Q: What does r2SCAN+rVV10 give for trigonal AlBNAs [No. 156]?
A: The density ρ is 4.272 g/cm3, the average nearest-neighbor distance is 1.883 Å, the lattice parameter along the a axis is 3.012 Å, the lattice parameter c is 18.80 Å and the mean first-shell distance at the As site is 2.027 Å.